Calculated properties

TaRe3S4Te4 in R3m by PET-MAD-S 1.6 (machine-learned potential) -> volume 22 Å³ per atom